Calculated properties

crystal	symmetry	system	theory	result
Tl4Te2SeS	Pmc21	-	HSE06 hybrid DFT	calculated smallest direct band-gap energy E_g,dir 1.04 eV
Zn2Be11S12	C2/c, no. 15	-	r2SCAN meta-GGA	mass per unit volume 2.70 g/cm³; E_hull (compound itself excluded from the hull) 40 meV per atom; cohesive energy (E_coh) 4.32 eV/atom
Ba2HfZrO6	Fm-3m	-	HSE06 hybrid DFT	calculated smallest direct band-gap energy E_g,dir 4.91 eV; calculated fundamental gap including spin–orbit effects 4.86 eV
PtTiO4	Cmmm	temperature: 300	Boltzmann equation in r²SCAN+U	Tr(κ_ph)/3 at 300 K from the phonon Boltzmann equation at the r2SCAN+U level 29.34 W m-1 K-1; lattice thermal conductivity along the least conductive direction at 300 K (BTE, r2SCAN+U) 19.53 W m-1 K-1; κ_lat anisotropy ratio (max/min) at 300 K from BTE calculations using r2SCAN with a Hubbard U correction 2.49; r2SCAN+U BTE mode-averaged phonon linewidth normalized by frequency at 300 K 1.85 %; relative contribution of phonon coherences to the lattice thermal conductivity at 300 K (BTE, r2SCAN+U) 1.32 %
germanium(IV) selenide	P-3m1, no. 164	-	r²SCAN+rVV10	net magnetic moment μ 0.0 μB per atom
KCu4Te2S	P4/mmm, no. 123	-	DFT (PBEsol)	bulk modulus K 42 GPa
MgSi8C8	R-3m, no. 166	-	HSE06 hybrid DFT	ΔE_f -0.2 eV/atom
BaLaScZrO6	R3	-	r2SCAN meta-GGA	optical dielectric constant 4.53; lowest zone-center optical phonon frequency 75 cm-1; highest zone-centre phonon wavenumber with the longitudinal-optical (LO) correction 740 cm-1; mean infrared-active phonon frequency 127 cm-1
Ni17O24	P2/m, no. 10	-	r²SCAN+U	ΔE_f -1.0 eV/atom
K2Ge2Se3	C2/m, no. 12	-	r²SCAN+rVV10	calculated bandgap 0.6 eV
Y2H3F	Pn-3m	(111) surface	r2SCAN meta-GGA	WF 2.6 eV
MgTiMoO6	P3	-	r²SCANh	net magnetic moment μ 0.0 μB per atom